Calculated properties

Formula	Symmetry	Case	Method	Remark	Result
tricarbonyl(1,3-cyclohexadiene)ruthenium adsorbed on Si(100)-(2×1), with one OH and one H on each dimer, and every OH on the same side of the row	-	coverage 0.85 per nm², intact	r2SCAN+rVV10	-	shortest hydrogen bond donated by surface O-H groups, H···O distance 1.96 Å; largest change in ruthenium-carbon bond length on adsorption -0.010 Å
amorphous indium-zinc oxide (1:3 In:Zn)	-	O atom (bonded to 1 In and 3 Zn; to 4 Zn without the defect; 2.44 Å from the defect) at interstitial H (charge -1; as H on metal; nearest metals Zn at 1.6 Å, Zn at 1.8 Å, Zn at 1.8 Å, Zn at 2.5 Å and Zn at 3.3 Å)	r2SCAN	not checked against measurements; a learned potential made the glass; usually not the lowest form at this charge; without the cell's charged background, about 0.2 eV higher per unit of positive charge; with the core hole its sign may differ	initial-state chemical shift of the O 1s binding energy from its mean in the defect-free film 0.10 eV; initial-state O 1s core-level binding energy shift relative to the same atom in the defect-free structure -0.56 eV
bare AlN(10-10)	-	etch step NF3(g) → 3 F (each on 1 Al) + N (on 1 Al and 1 N) (NF3 breaking its N-F bond), 0.93 nm² cell	r2SCAN+rVV10	charges from the smooth valence density	sum of the Bader charges of the atoms from the gas phase (products adsorbed) -2.91 e
alpha-quartz SiO<sub>2</sub>	-	C<sub>Si</sub>–N<sub>O</sub> pair, charge 0, spin 1/2, about C1 symmetry, nucleus: O with 2 Si at 1.62 Å, 2.71 Å from the atom with the most spin	PBEsol on HSE06 geometries	-	isotropic ¹⁷O hyperfine constant A<sub>iso</sub> -2.64 MHz; A<sub>dip</sub>(¹⁷O) (A∥ = A<sub>iso</sub> + 2A_dip) -1.32 MHz; ¹⁷O quadrupolar coupling constant C<sub>Q</sub> -5.42 MHz; integrated spin magnetization in the atom's Voronoi volume 0.007 electrons
bare W(110)	-	reaction Mo(C6H6)2 → C12H11Mo* + H* (by C-H scission) at a full inhibitor layer of acetic acid (bound by AcOH → C2H3O2* + ½ H2; 7.4 per nm²), less one molecule per cell,, 1.48 nm² cell	rev-vdW-DF2//r2SCAN+rVV10	not checked against measurements; a higher saddle may lie on the way; a lower path may exist; a spectator ligand has slipped on or left its metal; a structure isn't fully relaxed	transition-state energy relative to the separated reactants 4.24 eV; increase in TS energy caused by the inhibitor, relative to the uninhibited surface, each at its best site 7.44 eV
(111) slab in vacuum with 5 cation layers cleaved from bulk cubic HfO<sub>2</sub> (space group P-43m)	-	at -1.5% biaxial strain, bare, held to its symmetry	one-shot HSE06 on r2SCAN+rVV10 orbitals and geometries	not checked against measurements; keeps its phase only while its symmetry is held; the k-mesh can miss a band edge	electron affinity from the bulk CBM at the positive polar surface 2.36 eV; χ (bulk CBM, P⁻ surface) 2.44 eV
trisilylamine adsorbed on bare Ge(100), with buckled dimers (p(2×2))	-	coverage 0.78 per nm², reacted: split into Si3NH8 (on Ge) and H (on Ge), 1 Si-H bond opened	ωB97M-V//r2SCAN+rVV10	the same calculation in r2SCAN+rVV10 missed its lab check; other products may be lower	energy of reactive adsorption from the gas phase, negative for exothermic adsorption -2.18 eV
the gas-phase dissociation Mo(O)H → MoH + O	-	-	r2SCAN-D4//ωB97X-D3(BJ)	not checked against measurements	D_0 5.92 eV
Si-doped, O-deficient polar orthorhombic Pca2_1 HfO<sub>2</sub> with Si on 3.12% of cation sites and uncompensated vacancies on 1.56% of O sites	-	stress-free, one quasi-random Hf31SiO63 cell	r2SCAN+rVV10	not checked against measurements	a 5.233 Å; b-axis length 5.000 Å; c-axis lattice constant 5.015 Å
amorphous InGaZnO_x (In/Ga/Zn molar ratio 2/1/3)	-	O atom (bonded to 1 Ga and 3 Zn at 1.88 to 2.06 Å), defect-free, quenched sample 1	LAK on r2SCAN geometries	such values missed their lab check; a learned potential made the glass	¹⁷O quadrupolar coupling constant C_Q -1.36 MHz
GaN	P6<sub>3</sub>mc	Si_Ga at the (10-10) IDB* inversion domain boundary, charge +1	r2SCAN	not checked against measurements	E<sub>seg</sub> at the site nearest the fault plane, negative for binding -0.022 eV; E<sub>seg</sub> at the most stable site near the fault, negative for binding -0.183 eV
amorphous InGaZnO<sub>4</sub> (a-InGaZnO<sub>4</sub>)	-	Ga atom (bonded to 4 O; 3.14 Å from the defect) at an O vacancy (charge +2; the missing O was bonded to 1 In, 1 Ga and 2 Zn; nearest metals Zn at 1.9 Å, Ga at 2.1 Å, Zn at 2.5 Å, In at 3.0 Å and Ga at 3.1 Å)	HSE06 on r2SCAN geometries	such values missed their lab check; a learned potential made the glass	⁷¹Ga quadrupolar coupling constant C_Q -18.1 MHz